Simulation summary

We ran r²SCAN on tetragonal scandium cobalt gallium germanide Sc9Co4Ga2Ge [P4/mmm, No. 123] (remark: the magnetic order is undecided) and found that its largest atomic moment is 1.43 μB, its magnetisation is 0.19 T, its size of the spin polarisation at Fermi level is 50 % and its lead of parallel spins over the best other order is 1 meV per magnetic atom. When orthorhombic IrSnPdSbS2 [Pca21, No. 29] is calculated with r²SCAN+rVV10, the shear modulus is 74 GPa and the Young's modulus is 186 GPa. When orthorhombic ordered Mg0.5Zn0.5O [Pna21, No. 33] is calculated with r²SCAN, the electronic permittivity by r2SCAN is 3.37. We ran r²SCAN on the (0001) surface plane of hexagonal hafnium antimonide Hf5Sb3 [P63/mcm, No. 193] and found that its surface energy is 1.12 J/m2. We ran r²SCAN on the (001) surface plane of tetragonal Ta-Nb-Sn compound TaNbSn [P4/nmm, No. 129] and found that its adsorption energy of whole H2O in r2SCAN is -0.14 eV. We ran r²SCAN on hexagonal rubidium hafnium zirconium nitride RbHf5Zr2N8 [P-6m2, No. 187] and found that its density is 10.36 g/cm³, its energy above competing phases is 30 meV/atom, its cohesive energy is 6.92 eV/atom and its states at Fermi level is 0.17 per eV per atom. We ran r²SCAN+rVV10 on orthorhombic cadmium beryllium telluride Cd2BeTe3 [Cmc21, No. 36] and found that its bulk modulus is 48 GPa. We ran r²SCAN+rVV10 on the (0001) surface plane of rhombohedral lead bismuth telluride Pb2BiTe4 [R-3m, No. 166] and found that its surface energy is 0.22 J/m2. We ran GGA-PBEsol on tetragonal Cs-Ti-W-In compound CsTi4W6In4 [P4/mmm, No. 123] and found that its bulk modulus is 63 GPa. When double perovskite strontium zinc tungstate [P21/c, No. 14] is calculated with r²SCAN+rVV10, the bulk modulus is 156 GPa. We ran r²SCAN on TiSnO4 [Cmmm] and found that its shear modulus is 109 GPa and its Young's modulus is 280 GPa. We ran r²SCAN on tetragonal ordered ZrIn0.25Ga2.75 [I4/mmm, No. 139] and found that its magnetic moment is 0.00 μB/atom. When interstitial H in La3ScO6 [R-3] is calculated with the study of a defect (r²SCAN, against HSE06's band edges), the defect's formation energy in mid-gap, under the growth that favours it is 0.90 eV. When trigonal magnesium beryllium nitride Mg3Be10N8 [P-3m1, No. 164] is calculated with r²SCAN, the density is 2.87 g/cm³ and the cohesive energy is 4.90 eV/atom. We ran r²SCAN on rhombohedral strontium calcium cadmium oxide SrCa3CdO5 [R3m, No. 160] and found that its formation energy is -2.77 eV/atom. We ran r²SCAN+U on CoPdO2 [P63/mmc] and found that its density is 7.98 g/cm³, its energy above competing phases is -12 meV/atom and its states at Fermi level is 0.12 per eV per atom. When scheelite-type zirconium orthosilicate is calculated with r²SCAN, the formation energy is -3.35 eV/atom. Experiment gives ZrSiO4 (phase not stated) a formation enthalpy of -2036 kJ/mol (298 K). When tetragonal sodium thorium iridium silicide Na2Th2Ir5Si5 [P4/mmm, No. 123] is calculated with r²SCAN+rVV10, the formation energy is -0.93 eV/atom. When trigonal lutetium hafnium nitride Lu2Hf2N [P-3m1, No. 164] (compare: mixture) is calculated with LDA, the volume in LDA is 18.80 Å³ per atom, the formation energy in LDA is -0.800 eV per atom and the largest moment on an atom in LDA is 0.00 μB. When the (221) surface plane of cubic Pd-Ta-Ga compound Pd2TaGa [Fm-3m, No. 225] is calculated with r²SCAN, the surface energy is 1.65 J/m2. We ran r²SCAN+D4 on the (11-2) surface plane of monoclinic scandium tantalum sulfide Sc2TaS6 [C2/m, No. 12] and found that its surface energy is 0.23 J/m2. We ran r²SCAN on triclinic scandium gallium titanium oxide Sc3Ga4TiO12 [P-1, No. 2] and found that its shear modulus is 69 GPa and its Young's modulus is 181 GPa. When monoclinic Zn6Ba5Li5K6RbGeF36 [Cm, No. 8] is calculated with r²SCAN, harmonic, the lowest optical phonon at Γ (negative if imaginary) by r2SCAN is 27 cm⁻¹, the highest phonon at Γ without the LO shift by r2SCAN is 516 cm⁻¹, the lowest phonon among the waves that double the cell (negative if imaginary) by r2SCAN is 20 cm⁻¹, the most imaginary phonon (negative, or 0 if there is none) by r2SCAN is 0 cm⁻¹, the top of the phonon spectrum by r2SCAN is 519 cm⁻¹ and the mean phonon frequency by r2SCAN is 216 cm⁻¹. When rhombohedral ReSb5O28S4 [R3, No. 146] is calculated with r²SCAN+rVV10, the density is 4.93 g/cm³, the energy above competing phases is 33 meV/atom and the cohesive energy is 4.39 eV/atom. When the (001) surface plane of orthorhombic Ta-Ir compound TaIr2 [Pnma, No. 62] is calculated with r²SCAN, the surface energy is 2.66 J/m2. When tetragonal rubidium actinium tantalum oxide RbAcTa2O7 [P4/mmm, No. 123] is calculated with r²SCAN, the calculated band gap is 2.87 eV. When monoclinic Zn16Cd8Mg8GeTe31 [Cm, No. 8] is calculated with HSEsol, the magnetic moment is 0.00 μB/atom. We ran r²SCAN on the (11-21) surface plane of hexagonal scandium iron silicide ScFe3Si2 [P6/mmm, No. 191] and found that its work function is 4.07 eV. When trigonal tantalum thallium carbide Ta7Tl2C6 [P-3m1, No. 164] is calculated with r²SCAN, the density is 14.49 g/cm³, the energy above competing phases is 105 meV/atom, the cohesive energy is 7.55 eV/atom and the states at Fermi level is 0.27 per eV per atom. When a neutral Ga vacancy defect (v_Ga) in cubic Rh-Zn-Ga compound Rh2ZnGa [Fm-3m, No. 225] (Ga-rich) is calculated with r²SCAN, the formation energy is 3.75 eV. We ran r²SCAN on monoclinic lithium metatitanate and found that its formation energy is -2.87 eV/atom. In the lab, it shows a formation enthalpy of -1670.7 kJ/mol (298.15 K). We ran r²SCAN on the (0001) surface plane of trigonal titanium platinum boride Ti5Pt2B8 [P-3m1, No. 164] (slab: large) and found that its adsorption energy of H by r2SCAN is -0.14 eV, its adsorption energy of OH by r2SCAN is 0.72 eV and its adsorption energy of H less that of OH by r2SCAN is -0.87 eV.